Simulation summary

With r²SCAN, we obtain for tetragonal LaPd2BiSb [P4/nmm] an unscreened Drude plasma energy of 3.69 eV, an unscreened plasma energy (minimum over polarisation directions) of 3.21 eV, a lowest-energy plasmon of 11.79 eV, a solar absorptance at zero transmittance of 45 %, a visible light transmittance of a 10 nm film of 30 % and a hyperbolic window width of 0.00 eV. With r²SCAN, we obtain for tetragonal Cs3Ag2ZnF9 [P4/mmm] an unscreened Drude plasma energy of 2.25 eV, an unscreened plasma energy (minimum over polarisation directions) of 0.80 eV, a lowest-energy plasmon of 2.00 eV, an above-plasmon transparency window width of 6.51 eV, a solar absorptance at zero transmittance of 60 % and a visible light transmittance of a 10 nm film of 97 %. Calculations on tetragonal Ca3Ag2Sn [P4/mmm] with r²SCAN yield an unscreened Drude plasma energy of 5.61 eV, an unscreened plasma energy (minimum over polarisation directions) of 4.12 eV, a lowest-energy plasmon of 10.92 eV, a plasmonic FOM (−Re ε/Im ε) at 633 nm of 0.87, a solar absorptance at zero transmittance of 32 % and a visible light transmittance of a 10 nm film of 45 %. Calculations on tetragonal WMnIr2 [P4/mmm] with r²SCAN yield an unscreened Drude plasma energy of 5.74 eV, a solar absorptance at zero transmittance of 38 %, a visible light transmittance of a 10 nm film of 9 %, a hyperbolic window width of 0.00 eV and an average interband contribution to Im(ε) in the 800–2500 nm range of 29. With r²SCAN, we obtain for orthorhombic Mg2NbRh2 [Cmmm] an unscreened Drude plasma energy of 4.69 eV, an unscreened plasma energy (minimum over polarisation directions) of 4.23 eV, a lowest-energy plasmon of 9.79 eV, a plasmonic FOM (−Re ε/Im ε) at 633 nm of 0.25, a solar absorptance at zero transmittance of 38 % and a visible light transmittance of a 10 nm film of 21 %. Calculations on orthorhombic Ca6Pt2Au [Immm] with r²SCAN yield an unscreened Drude plasma energy of 3.25 eV, an unscreened plasma energy (minimum over polarisation directions) of 3.10 eV, a lowest-energy plasmon of 3.29 eV, an above-plasmon transparency window width of 0.00 eV, a plasmonic FOM (−Re ε/Im ε) at 633 nm of 0.64 and a solar absorptance at zero transmittance of 39 %. With r²SCAN, we obtain for Ba2MgAu3Zn4 [P-4m2] an unscreened Drude plasma energy of 4.62 eV, an unscreened plasma energy (minimum over polarisation directions) of 3.36 eV, a lowest-energy plasmon of 7.43 eV, a plasmonic FOM (−Re ε/Im ε) at 633 nm of 0.89, a solar absorptance at zero transmittance of 31 % and a visible light transmittance of a 10 nm film of 35 %. Calculations on TiRhCuIn [F-43m] with r²SCAN yield an unscreened Drude plasma energy of 3.70 eV, a lowest-energy plasmon of 13.51 eV, a solar absorptance at zero transmittance of 47 %, a visible light transmittance of a 10 nm film of 24 % and an average interband contribution to Im(ε) in the 800–2500 nm range of 21. With r²SCAN, we obtain for YPt7Bi2P2 [I4/mmm] an unscreened Drude plasma energy of 4.01 eV, an unscreened plasma energy (minimum over polarisation directions) of 3.47 eV, a lowest-energy plasmon of 15.54 eV, a plasmonic FOM (−Re ε/Im ε) at 633 nm of 0.08, a solar absorptance at zero transmittance of 38 % and a visible light transmittance of a 10 nm film of 17 %. With r²SCAN, we obtain for orthorhombic Sr2Au3P [Pmm2] an unscreened Drude plasma energy of 4.20 eV, an unscreened plasma energy (minimum over polarisation directions) of 2.98 eV, a lowest-energy plasmon of 11.39 eV, a solar absorptance at zero transmittance of 55 %, a visible light transmittance of a 10 nm film of 47 % and a hyperbolic window width of 0.00 eV. With r²SCAN+rVV10, we obtain for orthorhombic SrBiAs [Cmcm] an unscreened Drude plasma energy of 5.30 eV, an unscreened plasma energy (minimum over polarisation directions) of 1.10 eV, a lowest-energy plasmon of 2.90 eV, an above-plasmon transparency window width of 0.00 eV, a plasmonic FOM (−Re ε/Im ε) at 633 nm of 1.3 and a solar absorptance at zero transmittance of 37 %. Calculations on tetragonal ordered CaRh2In0.5Ga1.5 [P-4m2] with r²SCAN yield an unscreened Drude plasma energy of 3.64 eV, an unscreened plasma energy (minimum over polarisation directions) of 2.74 eV, a lowest-energy plasmon of 12.80 eV, a plasmonic FOM (−Re ε/Im ε) at 633 nm of 0.46, a solar absorptance at zero transmittance of 36 % and a visible light transmittance of a 10 nm film of 29 %.